- gas-phase dissociative ionization e⁻ + Ir(EtCp)2 → Ir(EtCp) + EtCp⁺ + 2 e⁻: r2SCAN-D4//ωB97X-D3(BJ) (remark: not checked against measurements; a ground state's spin is unsure) minimum energy thermochemically required for the reaction at 0 K 12.17 eV
- gas-phase dissociative ionization e⁻ + HfMeCl → HfMe⁺ + Cl + 2 e⁻: ωB97M-V//ωB97X-D3(BJ) (remark: not checked against measurements; spin-contaminated) minimum energy thermochemically required for the reaction at 0 K 11.55 eV
- reaction BCl2(PH3)(g) + e⁻ → BCl(PH3)⁻(g, rearranged) + Cl(g): r2SCAN-D4//ωB97X-D3(BJ) (remark: not checked against measurements) minimum energy thermochemically required for the reaction at 0 K 1.31 eV
- ion-pair production in the gas phase (e + SiH2(SH) → SiH(SH)⁺ + H⁻ + e): CCSD(T)//ωB97X-D3(BJ) (remark: not checked against measurements) minimum energy thermochemically required for the reaction at 0 K 10.38 eV
- the gas-phase dissociative ionization e⁻ + InMe(dmp) → In(dmp) + CH3⁺ + 2 e⁻, dmp: 3-dimethylaminopropyl: ωB97M-V//ωB97X-D3(BJ) (remark: not checked against measurements) minimum energy thermochemically required for the reaction at 0 K 11.04 eV
- Zn(OCH2CF3) + Cl⁺ + 2e⁻ channel in the electron ionization of gas-phase ZnCl(OCH2CF3): PBE0-D3(BJ)//ωB97X-D3(BJ) (remark: not checked against measurements) minimum energy thermochemically required for the reaction at 0 K 17.35 eV
- ion-pair production in the gas phase (e + SbF2Br → SbF2⁺ + Br⁻ + e): ωB97M-V//ωB97X-D3(BJ) (remark: not checked against measurements) minimum energy thermochemically required for the reaction at 0 K 8.35 eV
- gas-phase dissociative electron attachment e⁻ + Al(vinyl)Cl2 → AlCl2⁻ + C2H3: ωB97M-V//ωB97X-D3(BJ) (remark: not checked against measurements) minimum energy thermochemically required for the reaction at 0 K 1.58 eV
- the gas-phase dissociative ionization e⁻ + ZrCl4(thf) → ZrCl4⁺ + THF + 2 e⁻, thf: tetrahydrofuran: PBE0-D3(BJ)//ωB97X-D3(BJ) (remark: not checked against measurements) minimum energy thermochemically required for the reaction at 0 K 11.99 eV
- gas-phase dissociative electron attachment e⁻ + Sc(vinyl)Cl2 → ScCl2 + C2H3⁻: r2SCAN-D4//ωB97X-D3(BJ) (remark: not checked against measurements) minimum energy thermochemically required for the reaction at 0 K 2.99 eV
- gas-phase dissociative ionization e⁻ + Cu(nacnac)(PH3) → Cu(PH3)⁺ + nacnac + 2 e⁻, nacnac: N,N'-dimethyl-2,4-pentanediiminato: PBE0-D3(BJ)//ωB97X-D3(BJ) (remark: not checked against measurements) minimum energy thermochemically required for the reaction at 0 K 9.94 eV
- the gas-phase dissociative ionization e⁻ + Ti(OMe)3(SMe) → Ti(OMe)2(SMe) + OCH3⁺ (rearranged) + 2 e⁻: r2SCAN-D4//ωB97X-D3(BJ) (remark: not checked against measurements) minimum energy thermochemically required for the reaction at 0 K 11.59 eV
- the gas-phase dissociative electron attachment e⁻ + Sn(OtBu) → Sn⁻ + OtBu: B2GP-PLYP-D3(BJ)//ωB97X-D3(BJ) (remark: not checked against measurements) minimum energy thermochemically required for the reaction at 0 K 2.23 eV
- the gas-phase ion-pair formation e⁻ + Sn(OEt) → Sn⁻ + OEt⁺ (rearranged) + e⁻: CCSD(T)//ωB97X-D3(BJ) (remark: not checked against measurements) minimum energy thermochemically required for the reaction at 0 K 8.27 eV
- gas-phase dissociative electron attachment e⁻ + Si(nBu)F3 → Si(nBu)F2 + F⁻: PBE0-D3(BJ)//ωB97X-D3(BJ) (remark: not checked against measurements) minimum energy thermochemically required for the reaction at 0 K 3.56 eV
- the gas-phase dissociative electron attachment e⁻ + AlMe2(OEt) → AlMe2⁻ + OEt: CCSD(T)//ωB97X-D3(BJ) (remark: not checked against measurements; a structure keeps a stray imaginary mode) minimum energy thermochemically required for the reaction at 0 K 4.10 eV
- gas-phase dissociative ionization e⁻ + BCl2(OiPr) → BCl(OiPr) + Cl⁺ + 2 e⁻: B2GP-PLYP-D3(BJ)//ωB97X-D3(BJ) (remark: not checked against measurements) minimum energy thermochemically required for the reaction at 0 K 17.96 eV
- gas-phase ion-pair formation e⁻ + Si(SiMe3)Cl3 → Si(SiMe3)Cl2⁺ + Cl⁻ + e⁻: ωB97M-V//ωB97X-D3(BJ) (remark: not checked against measurements) minimum energy thermochemically required for the reaction at 0 K 7.71 eV
- gas-phase ion-pair formation e⁻ + dmp → (CH3)2NCH2CH2CH⁺ (rearranged) + H⁻ + e⁻, parent molecule: 3-dimethylaminopropyl radical: B2GP-PLYP-D3(BJ)//ωB97X-D3(BJ) (remark: not checked against measurements) minimum energy thermochemically required for the reaction at 0 K 8.49 eV
- Cl atom elimination from MoCl2 upon gas-phase electron capture to leave the MoCl⁻ anion: PBE0-D3(BJ)//ωB97X-D3(BJ) (remark: not checked against measurements; a ground state's spin is unsure) minimum energy thermochemically required for the reaction at 0 K 2.76 eV
- gas-phase dissociative electron attachment e⁻ + GaMe → Ga + CH3⁻: CCSD(T)//ωB97X-D3(BJ) (remark: not checked against measurements) minimum energy thermochemically required for the reaction at 0 K 2.61 eV
- the gas-phase dissociative ionization e⁻ + GeOF2 → GeOF⁺ + F + 2 e⁻: CCSD(T)//ωB97X-D3(BJ) (remark: not checked against measurements) minimum energy thermochemically required for the reaction at 0 K 14.80 eV
- the gas-phase dissociative electron attachment e⁻ + HfCl(NMe2)2 → Hf(NMe2)2 + Cl⁻: B2GP-PLYP-D3(BJ)//ωB97X-D3(BJ) (remark: not checked against measurements) minimum energy thermochemically required for the reaction at 0 K 1.71 eV
- WCl3(NH2) + Cl⁺ + 2e⁻ channel in the electron ionization of gas-phase WCl4(NH2): PBE0-D3(BJ)//ωB97X-D3(BJ) (remark: not checked against measurements) minimum energy thermochemically required for the reaction at 0 K 16.35 eV
- gas-phase dissociative electron attachment e⁻ + RuCpH(CO)2 → RuCp(CO)2⁻ + H: r2SCAN-D4//ωB97X-D3(BJ) (remark: not checked against measurements) minimum energy thermochemically required for the reaction at 0 K 1.26 eV
- gas-phase dipolar dissociation (CF3)2CHOH + e⁻ → CF3CHCF3⁺ (rearranged) + OH⁻ + e⁻, parent molecule: hexafluoroisopropanol: CCSD(T)//ωB97X-D3(BJ) (remark: not checked against measurements) minimum energy thermochemically required for the reaction at 0 K 11.70 eV
- gas-phase DI process e⁻ + C2H3Cl → 2e⁻ + CHCl⁺ + CH2, parent molecule: chloroethylene: r2SCAN-D4//ωB97X-D3(BJ) minimum energy thermochemically required for the reaction at 0 K 15.80 eV
- reaction SnCl2(OH)(g) + e⁻ → SnCl2⁻(g) + OH(g): CCSD(T)//ωB97X-D3(BJ) (remark: not checked against measurements) minimum energy thermochemically required for the reaction at 0 K 0.26 eV
- gas-phase dissociative electron attachment e⁻ + Rh(Me-amd)(cod) → Rh(cod)⁻ + Me-amd, Me-amd: N,N'-dimethylacetamidinato, cod: 1,5-cyclooctadiene: r2SCAN-D4//ωB97X-D3(BJ) (remark: not checked against measurements; a ground state's spin is unsure) minimum energy thermochemically required for the reaction at 0 K 3.71 eV
- the gas-phase dissociative ionization e⁻ + MoO(NH2) → Mo(NH2) + O⁺ + 2 e⁻: CCSD(T)//ωB97X-D3(BJ) (remark: not checked against measurements; a large triples correction; a structure keeps a stray imaginary mode) minimum energy thermochemically required for the reaction at 0 K 20.19 eV
- the gas-phase ion-pair formation e⁻ + GeH2(SMe2) → GeH2⁻ + Me2S⁺ + e⁻: B2GP-PLYP-D3(BJ)//ωB97X-D3(BJ) (remark: not checked against measurements) minimum energy thermochemically required for the reaction at 0 K 8.52 eV
- electron-impact cracking of RuHF2 gas to RuHF⁺ + F + 2e⁻: CCSD(T)//ωB97X-D3(BJ) (remark: not checked against measurements) minimum energy thermochemically required for the reaction at 0 K 13.77 eV